Computed values

Task: estimate the r2SCAN+rVV10 result for tricarbonyl(trimethylenemethane)ruthenium adsorbed on a full inhibitor layer of acetic acid (bound by AcOH → C2H3O2* + H*; 3.2 per nm²) on bare TiSi2(001) in the C54 phase (1.57 nm² cell) (remark: the slab has a lower form).
Answer: nearest-neighbour distance from the molecule's O to surface Ti 2.30 Å, vertical position of the precursor's Ru atom relative to the topmost non-hydrogen atom of the unperturbed layer, positive above 0.6 Å and net Bader charge of the adsorbed molecule -0.06 e

Q: What does rev-vdW-DF2//r2SCAN+rVV10 give for the reaction Ru(tmm)(CO)3 → RuC7H6O3* (in which its C bonds to the surface's N; Ru(tmm)(CO)3 = tricarbonyl(trimethylenemethane)ruthenium) on clean TiN(100) (1.16 nm² cell) (remark: r2SCAN+rVV10 missed its lab check on barriers)?
A: The reaction barrier from the adsorbed state is 0.56 eV and the ΔE_TS (vs. separated reactants) is -0.48 eV.

Task: estimate the ωB97M-V//ωB97X-D3(BJ) result for the fragmentation pathway [Si(O)HBr]⁺ → SiOBr + [H]⁺ (gas phase) (remark: not checked against measurements; the ion is at best metastable).
Answer: dissociation energy D_0 6.47 eV

Task: estimate the ωB97M-V//ωB97X-D3(BJ) result for gaseous LuH3 (name: lutetium trihydride).
Answer: H 1s contribution to the hole orbital after ionisation without geometry relaxation 81 %, Lu 5d contribution to the hole orbital after ionisation without geometry relaxation 11 %, weight of the vertical-ionisation hole orbital outside the span of the occupied free-atom shells 7 % and RMS radius of the orbital vacated by vertical ionization 2.0 Å

Task: estimate the RPBE on rescaled rev-vdW-DF2 geometries result for Pt in place of one Ru atom 1.3 Å below the Al-terminated RuAl(100) surface (remark: the same calculation in rev-vdW-DF2 missed its lab check on pure metals).
Answer: E_sub (Pt replacing Ru, solid Pt and Ru as references) -0.87 eV and impurity segregation energy, E(this site) − E(same site type 4.3 Å deep) 0.46 eV

Task: estimate the binary-encounter-Bethe (BEB) theory on Hartree-Fock orbitals with an ωB97M-V threshold result for gaseous RhCl(OH) (name: chloro(hydroxo)rhodium) (remark: not checked against measurements; Hartree-Fock's electronic state may differ from DFT's).
Answer: total cross section for ionization by electron impact at 100 eV 9.57 Å², total cross section for ionization by electron impact at 200 eV 7.92 Å², total cross section for ionization by electron impact at 500 eV 4.82 Å² and total cross section for ionization by electron impact at 1000 eV 2.97 Å²

Q: What does LDA give for Y-doped wurtzite GaN with Y on 8.33% of cation sites ((0001) film at +3% biaxial strain, one quasi-random Ga44Y4N48 cell) (remark: not checked against measurements)?
A: The ε_⊥^S (static, E ⊥ c) is 11.34 and the clamped static relative permittivity along the c axis is 12.58.

Task: estimate the r²SCAN result for tetragonal (P42/nmc) ZrO2 co-doped with Gd on 12.5% and Ge on 6.25% of the cation sites, with compensating vacancies on 3.12% of the O sites (stress-free, one quasi-random Zr26Gd4Ge2O62 cell) (remark: not checked against measurements; the tetragonal cell is distorted, and is tetragonal only on average).
Answer: mean optical dielectric constant 4.87

Q: What does r2SCAN+rVV10 give for polar orthorhombic (Pca21) HfO2 with Ce on 12.5% of the cation sites ((111) film at -2% biaxial strain, one quasi-random Hf28Ce4O64 cell, single domain, axis 1 the long one and 3 along the polarization as counted from fluorite) (remark: not checked against measurements)?
A: The stiffness coefficient C11 is 415 GPa, the stiffness coefficient C22 is 412 GPa, the stiffness coefficient C33 is 398 GPa, the stiffness coefficient C23 is 150 GPa, the stiffness coefficient C13 is 145 GPa and the stiffness coefficient C12 is 176 GPa.

Task: estimate the ωB97M-V//ωB97X-D3(BJ) result for the gas-phase dissociative electron attachment e⁻ + YCl2(SMe) → YCl2 + SMe⁻ (remark: not checked against measurements).
Answer: thermochemical threshold at 0 K 1.97 eV

Q: What does r²SCAN give for polar orthorhombic (Pca21) ZrO2 with Sr on 3.12% of the cation sites and compensating vacancies on 1.56% of the O sites ((111) film at +3% biaxial strain, one quasi-random Zr31SrO63 cell) (remark: not checked against measurements)?
A: The a lattice parameter is 5.361 Å, the unit-cell parameter b is 5.143 Å and the c-axis lattice parameter is 5.164 Å.

Task: estimate the r²SCAN result for the complex formed by an In vacancy and an O vacancy (VIn–VO) in indium gallium zinc oxide InGaZnO4 (space group No. 10) (with its cations ordered, on the In site with 6 O neighbours at a mean 2.19 Å and the O site with 3 In + 1 Zn neighbours at a mean 2.12 Å, net spin 1 μB at charge 0 and 0 μB at charge -1) (remark: such values missed their lab check).
Answer: effective phonon energy ħΩ in charge state 0, along the 0/-1 configuration coordinate 25 meV, Franck–Condon shift d_FC in charge state -1, from the geometry of charge state 0 0.60 eV, S (q = -1, from the q = 0 geometry) 14, effective phonon energy ħΩ in charge state -1, along the 0/-1 configuration coordinate 33 meV and emission linewidth at 0 K for electron capture by the 0 charge state 0.43 eV